- tetragonal PbSnO₂ [#99], nanosheet, 1L: rev-vdW-DF2 (remark: doubtful) ionization potential 5.81 eV